Calculated properties

| Compound | Symmetry | System | Method | Remark | Result |
|---|---|---|---|---|---|
| polar Pca2₁ phase of HfO₂ with 6.25 cat.% La and compensating vacancies on 1.56% of O sites | - | film orientation (111), biaxial strain -2%, alloy model: one Hf₃₀La₂O₆₃ SQS, domain state: single, tensor axes: 1 = long axis, 3 = P direction from the fluorite reference | r2SCAN meta-GGA | not checked against measurements | piezoelectric constant e33 -1.40 C/m²; piezoelectric constant e31 -1.41 C/m²; piezoelectric constant e32 -1.55 C/m²; piezoelectric constant e15 -0.23 C/m²; piezoelectric constant e24 0.62 C/m² |
| cubic TaC | Fm-3m | vacancy-mediated migration of Al, C-site substitutional–vacancy pair, vacancy also on the C site | r2SCAN meta-GGA | not checked against measurements | solute-vacancy binding energy (positive if they attract) 0.17 eV |
| monoclinic HfO₂(-111) hydroxylated to 2.3 bridged and 2.3 terminal OH groups/nm² | - | surface Hf atom (bonded to 6 O, and to S of the adsorbate; 1.8 Å below the adsorbate-free surface's top heavy atom) beside intact adsorbed MeSH, 0.76 nm⁻² coverage | r2SCAN on r2SCAN+rVV10 geometries | - | Bader charge of Hf (ground state) 2.62 e; Bader charge of Hf (with the core hole, counting its charge) 2.73 e |
| O at the coincidence interface of Mo(110) with N-terminated TiN(111) | - | one solute atom per 0.98 nm², matched at 14:13 surface cells, rotated by 0.8°, TiN strained by 0.2% and -2.7% | r2SCAN meta-GGA | this method missed its lab check; an idealized interface, with no sites tried inside the TiN; the fracture surfaces are metastable | Rice-Wang change in the work of separation per solute atom (negative if embrittling) (solute on the Mo fracture surface) -2.34 eV; change in the work of separation per area (solute on the Mo fracture surface) -0.38 J/m² |
| rearranged form of bare β-Ga2O3(010), after replacing 0.7 O per nm² by 2 F each | - | reaction O(surface) + F2(g) → 2 F(surface) + 1/2 O2(g), 1.37 nm² cell | HSE06//r2SCAN+rVV10 | not checked against measurements; a rebuilt layer, which a real surface needn't reach | mean reaction energy (from zero up to this coverage) -5.42 eV |
| wz-GaN:Ca,Zr with 8.33% Ca and 8.33% Zr as percentages of all cation sites | - | (0001) film, in-plane biaxial strain 0%, a single quasi-random Ga₄₀Ca₄Zr₄N₄₈ configuration | DFT-LDA | not checked against measurements | static permittivity perpendicular to c (at fixed strain) 10.84; static permittivity along c (at fixed strain) 12.94 |
| tetragonal (P42/nmc) HfO2 with Ce on 12.5% of the cation sites | - | clamped to the polar phase's (111) plane at 0% biaxial strain, in its own lowest orientation, one quasi-random Hf28Ce4O64 cell | r2SCAN+rVV10 | this method missed its lab check; the tetragonal cell is distorted, and is tetragonal only on average | mean static permittivity (at fixed strain) 26.4; static permittivity normal to the film (at fixed strain, with its fourfold axis at about 55° to the film's normal) 26.3; lowest principal static permittivity (at fixed strain) 23.7; middle principal static permittivity (at fixed strain) 26.3; highest principal static permittivity (at fixed strain) 29.4 |
| single Sc adatom on L12-Al₃Sc(100) with mixed Al/Sc termination | - | without reconstruction, thermodynamically most stable termination | DFT (PBEsol) | the same calculation in r2SCAN missed its lab check on pure metals' adatoms; uses lower magnetic states in which it wasn't relaxed | migration barrier 0.35 eV; activation energy of diffusion, formation plus migration (stoichiometric crystal at 300 °C) 2.97 eV |
| hydroxylated monoclinic ZrO₂ (-111) surface with a bridging OH density of 4.5 nm⁻² | - | MoCl5 adsorbed on a full inhibitor layer of (dimethylamino)trimethylsilane (bound by SiMe3(NMe2) + H* → SiC3H9* + C2H7N; 3.0 per nm²), less one molecule per cell,, 1.33 nm² periodic slab, gas held at 10 Pa | transition-state theory on r2SCAN+rVV10 | not checked against measurements; with estimated vibrations | log10 of the equilibrium fractional coverage by the intact molecule, ignoring reactions (400 °C) -0.3 |
| NiAl(110) (clean surface) | - | surface Ni atom (bonded to H, 6 Al and 4 Ni, and to Si of the adsorbate; level with the adsorbate-free surface's top heavy atom; one of 2 alike) beside intact adsorbed SiH2(NMe2)2, 1.08 nm⁻² coverage | RPBE ΔSCF on r2SCAN+rVV10 geometries | its lab check passed, but had no case like this | core-level Ni 2p3/2 binding energy (from the Fermi level, calibrated to one measured line) 853.34 eV; core-level Ni 2p3/2 binding-energy shift (relative to the substrate's own line) 0.47 eV |
| amorphous oxide with a metal composition of In:Ga:Zn = 5:1:6 | - | O atom (bonded to 2 In and 1 Zn; 2.85 Å from the defect) at an O vacancy holding one H (charge -1; as H on metal; the missing O was bonded to 1 In, 1 Ga and 1 Zn; nearest metals Ga at 1.6 Å, In at 2.2 Å, Zn at 2.9 Å, In at 3.3 Å and In at 3.5 Å) | HSE06 on r2SCAN geometries | such values missed their lab check; a learned potential made the glass; it may ionize in a larger cell; metals trap two of the electrons, and in HSE06 such forms are almost never as stable as charge +1 | quadrupole coupling C_Q of ¹⁷O 4.09 MHz |
| amorphous In-Ga-Zn oxide (In:Ga:Zn = 1:1:2) | - | 18 non-hydroxyl O atoms (those within 4 Å of the defect) at an O vacancy holding two H (charge +2; as one H on metal and a hydroxyl; the missing O was bonded to 3 In and 1 Zn; nearest metals Zn at 1.9 Å, In at 2.0 Å, In at 2.3 Å, In at 2.9 Å and Zn at 3.7 Å) | r2SCAN meta-GGA | not checked against measurements; a learned potential made the glass; without the cell's charged background, about 0.2 eV higher per unit of positive charge | mean initial-state O 1s binding-energy shift (relative to the same atoms without the defect) 0.19 eV |